an O vacancy near the interface of amorphous SiO2 on β-Ga2O3(-201), 1.7 Å into the β-Ga2O3 from interface 2, at a site bonded to 3 Ga by TASK (remark: one site in one model; a metastable level in HSE06; includes a wider rearrangement of the stack; the same calculation in HSE06 missed its lab check) → (+1/0) charge-state transition level above the valence-band edge of β-Ga2O3 2.56 eV
an O vacancy with added NH near the interface of amorphous Al2O3 on β-Ga2O3(-201), 1.1 Å into the amorphous Al2O3 from interface 1 by HSE06 (remark: one site in one model; a metastable level; the passivant doesn't stay bonded at the defect; this method missed its lab check) → (+1/0) charge-state transition level above the valence-band edge of β-Ga2O3 1.45 eV